Calculated properties

VASP (PBEsol, Makov-Payne) run on fourfold-coordinated vacancy adjacent to Sn and La in HfO2 at Δμ(O) = −1 eV finished: depth of the first electron = 1.77 eV, relaxation energy of the first electron = 1.39 eV, correlation energy U = -0.481 eV
HSE06 run on fourfold-coordinated vacancy adjacent to Ti and Mg in Y2O3 at Δμ(O) = −4 eV finished: depth of the first electron = 2.21 eV, correlation energy U = 0.495 eV, binding energy = 2.01 eV